[DFT-HSE06] Ta₂GaInO₈ (Cm, monoclinic): mean distance from the Ga site to its 6 nearest neighbours = 2.048 Å